compound & space group & system & theory & remark & result \\
\hline
MnTiBa₂Sb₄ & I4̄m2 & strained +2.25% in shear between [110] and [001] & PBE & doubtful & average distance from each atom to its closest neighbor 3.045 Å; min. Sb–1NN distance 2.754 Å; longest center-to-vertex distance in the Sb coordination polyhedron 3.156 Å \\
SnC2O6 & C2 & +0.75% shear strain between [001] and [010] & PBEsol & - & average distance from each atom to its closest neighbor 1.446 Å; min. O–1NN distance 1.363 Å; longest center-to-vertex distance in the O coordination polyhedron 1.435 Å \\
Ti3Hf & P63/mmc & on the lattice of Ti3Al & r2SCAN & - & average distance from each atom to its closest neighbor 2.817 Å; ⟨dNN⟩ (Hf site, 12-fold coordination) 2.874 Å \\
half-Heusler CoTiSb & - & [110] axis strained by +2.4%, remaining dimensions unchanged & r2SCAN & - & average distance from each atom to its closest neighbor 2.533 Å; min. Ti–1NN distance 2.527 Å; longest center-to-vertex distance in the Ti coordination polyhedron 2.582 Å \\
AlGaB₂N₄ & Cm & [001] axis strained by +3%, remaining dimensions unchanged & PBEsol & - & average distance from each atom to its closest neighbor 1.678 Å; min. B–1NN distance 1.538 Å; longest center-to-vertex distance in the B coordination polyhedron 1.726 Å \\
K2TaNbO6 & P4/mmm & +1.5% shear strain between [110] and [001] & PBEsol & - & average distance from each atom to its closest neighbor 2.154 Å; min. Nb–1NN distance 1.992 Å; longest center-to-vertex distance in the Nb coordination polyhedron 1.993 Å \\
Zr₂Si & I4/mcm & in the unit cell of Ta₂Si & PBEsol & - & average distance from each atom to its closest neighbor 2.603 Å; ⟨dNN⟩ (Zr site, 15-fold coordination) 3.004 Å \\
cubic Ca₃PCl₃ & - & strained +2.4% in shear between [110] and [001] & PBEsol & - & average distance from each atom to its closest neighbor 2.813 Å; min. Cl–1NN distance 2.813 Å; longest center-to-vertex distance in the Cl coordination polyhedron 2.813 Å \\
SnSeTe & - & two-dimensional crystal & PBEsol & - & average distance from each atom to its closest neighbor 2.694 Å; z_max − z_min of the atomic positions 5.503 Å; cell length a 3.902 Å; length of lattice vector b 6.041 Å; ⟨dNN⟩ (Sn site, 6-fold coordination) 2.882 Å \\
Sb₂Se₃ & - & two-dimensional crystal, in the unit cell of Sb₂S₃ & PBEsol & - & average distance from each atom to its closest neighbor 2.656 Å; z_max − z_min of the atomic positions 5.712 Å; average distance from the Se site to the atoms in its nearest-neighbour shell 2.701 Å \\
NiMnP & P6̄2m & +2.4% biaxial strain parallel to (101̄0), zero out-of-plane strain & PBEsol & - & average distance from each atom to its closest neighbor 2.252 Å; min. Ni–1NN distance 2.195 Å; longest center-to-vertex distance in the Ni coordination polyhedron 2.319 Å \\
WS2 & - & sheet, +2% uniaxial strain in its plane, at right angles to a shortest lattice vector & PBEsol & - & average distance from each atom to its closest neighbor 2.399 Å; z_max − z_min of the atomic positions 3.117 Å; min. W–1NN distance 2.399 Å; longest center-to-vertex distance in the W coordination polyhedron 2.415 Å; transverse in-plane strain ε_trans -0.384 % \\
Al₄Ni₃Pt & P4/mmm & [110] axis strained by -4.5%, remaining dimensions unchanged & PBEsol & - & average distance from each atom to its closest neighbor 2.429 Å; min. Al–1NN distance 2.407 Å; longest center-to-vertex distance in the Al coordination polyhedron 2.830 Å \\
Sn₂Ge₂SeSTe₂ & Pm & +3% biaxial strain parallel to (001), zero out-of-plane strain & rev-vdW-DF2 & - & average distance from each atom to its closest neighbor 2.692 Å; min. Sn–1NN distance 2.634 Å; longest center-to-vertex distance in the Sn coordination polyhedron 2.972 Å \\
AlInYN₃ & I4mm & in the unit cell of YInGaN₃ & PBE & - & average distance from each atom to its closest neighbor 2.104 Å; ⟨dNN⟩ (Al site, 6-fold coordination) 2.275 Å \\
Ir₂HfWO₈ & Pmmm & in the unit cell of WRuIr₂O₈ & PBE & - & average distance from each atom to its closest neighbor 1.977 Å; ⟨dNN⟩ (Hf site, 6-fold coordination) 2.034 Å \\
AlGa₃Sb₄ & Pmm2 & [010] axis strained by +1.5%, remaining dimensions unchanged & PBEsol & - & average distance from each atom to its closest neighbor 2.660 Å; min. Sb–1NN distance 2.656 Å; longest center-to-vertex distance in the Sb coordination polyhedron 2.687 Å \\
TiMo7 & C2/m & -3% uniaxial strain along [001], other dimensions held & r2SCAN & - & average distance from each atom to its closest neighbor 2.634 Å; min. Mo–1NN distance 2.626 Å; longest center-to-vertex distance in the Mo coordination polyhedron 2.741 Å \\
NbTaHfN₃ & P2₁/m & [100] axis strained by -2.4%, remaining dimensions unchanged & PBEsol & - & average distance from each atom to its closest neighbor 2.159 Å; min. Ta–1NN distance 2.115 Å; longest center-to-vertex distance in the Ta coordination polyhedron 2.202 Å \\
HfSi₂O₆ & C222 & 12 GPa & PBE & doubtful & average distance from each atom to its closest neighbor 1.648 Å; ⟨dNN⟩ (Hf site, 4-fold coordination) 1.948 Å \\
PbSi₂ & I4̄m2 & in the unit cell of SnSi₂ & PBE & - & average distance from each atom to its closest neighbor 2.503 Å; ⟨dNN⟩ (Pb site, 4-fold coordination) 2.614 Å \\
RhRu₉ & P6̄m2 & +2.4% biaxial strain parallel to (0001), zero out-of-plane strain & r2SCAN & - & average distance from each atom to its closest neighbor 2.658 Å; min. Ru–1NN distance 2.637 Å; longest center-to-vertex distance in the Ru coordination polyhedron 2.772 Å \\
ZrHfO₄ & P4̄m2 & [110] axis strained by +3%, remaining dimensions unchanged & PBE & - & average distance from each atom to its closest neighbor 2.084 Å; min. Zr–1NN distance 2.089 Å; longest center-to-vertex distance in the Zr coordination polyhedron 2.089 Å \\
Bi₂O₃ & R3̄c & in the unit cell of Tl₂O₃ & PBE & - & average distance from each atom to its closest neighbor 2.310 Å; ⟨dNN⟩ (Bi site, 6-fold coordination) 2.321 Å \\
ZnCa₃O₄ & P4/mmm & in the unit cell of Ca₃CdO₄ & PBEsol & - & average distance from each atom to its closest neighbor 2.247 Å; ⟨dNN⟩ (Zn site, 6-fold coordination) 2.316 Å \\
Mo₄S₅Se₃ & Pm & -2.4% biaxial strain parallel to (001), zero out-of-plane strain & PBE+D3(BJ) & - & average distance from each atom to its closest neighbor 2.414 Å; min. S–1NN distance 2.379 Å; longest center-to-vertex distance in the S coordination polyhedron 2.390 Å \\
Ge₂SbGaTe₅ & P3m1 & +1% biaxial strain parallel to (0001), zero out-of-plane strain & rev-vdW-DF2 & - & average distance from each atom to its closest neighbor 2.941 Å; min. Ga–1NN distance 2.799 Å; longest center-to-vertex distance in the Ga coordination polyhedron 3.119 Å \\
W₂SSe₃ & - & two-dimensional crystal, ε_biax = +0.5% in plane & PBE & - & average distance from each atom to its closest neighbor 2.527 Å; z_max − z_min of the atomic positions 3.827 Å; min. W–1NN distance 2.471 Å; longest center-to-vertex distance in the W coordination polyhedron 2.826 Å \\
Al₂LiNaO₄ & C2/m & strained +1.2% in shear between [001] and [010] & PBEsol & - & average distance from each atom to its closest neighbor 1.984 Å; min. Al–1NN distance 1.900 Å; longest center-to-vertex distance in the Al coordination polyhedron 1.962 Å \\
Ti2N2O & Cmc21 & +1.5% biaxial strain in the (010) plane, other dimensions held & PBEsol & - & average distance from each atom to its closest neighbor 1.857 Å; min. O–1NN distance 1.827 Å; longest center-to-vertex distance in the O coordination polyhedron 1.827 Å \\
AlGa₂LuO₆ & R3 & in the unit cell of ScGa₂AlO₆ & PBE & - & average distance from each atom to its closest neighbor 1.935 Å; ⟨dNN⟩ (Lu site, 6-fold coordination) 2.204 Å \\
Fe₂BiTiO₆ & R3 & [0001] axis strained by -2.4%, remaining dimensions unchanged & PBEsol & - & average distance from each atom to its closest neighbor 1.979 Å; min. Fe–1NN distance 1.946 Å; longest center-to-vertex distance in the Fe coordination polyhedron 2.124 Å \\